gallium mononitride (GaN), (Mn_Ga + N_i) complex, charge -1, spin 2, about Cs symmetry, nucleus: Ga with 5 N at 1.93 to 2.03 Å, 3.16 Å from the atom with the most spin by HSE06 (remark: the isotropic part lacks core polarization) → A_iso(⁶⁹Ga) 21.3 MHz, axial hyperfine coupling constant b of ⁶⁹Ga (with A∥ = a + 2b) 1.32 MHz